Task: estimate the optB88-vdW//r2SCAN+rVV10 result for the reaction O-H* + MoO2Cl2 → O-MoO2Cl* + HCl at a full inhibitor layer of acetic acid (bound by AcOH + OH* → C2H3O2* + H2O; 0.7 per nm²) on methylated a-SiO2 slab modeling SiOCH, bearing 2.8 Si-CH3 groups and 1.4 OH groups per nm² (1.45 nm² supercell) (remark: not checked against measurements; one patch of a glass that a learned potential made; the slab may have a lower form).
Answer: apparent activation energy relative to the separated reactants 0.52 eV, activation barrier relative to the adsorbed state 1.14 eV, ΔE_rxn (separated reactants → adsorbed products) -0.08 eV and ΔE, separated reactants → separated products 0.23 eV